First-principles data

Crystal & Symmetry & Functional & Remark & E$_{form}$ [eV/atom] \\
\hline
Ag3Pd3Cd2 & Fmmm & DFT-HSE06 & doubtful: it includes the strain energy of another functional's geometry & -0.3 \\
Mo1 Si2 V2 & P4/mbm & vdW-DF & doubtful: it includes the strain energy of another functional's geometry & -0.3 \\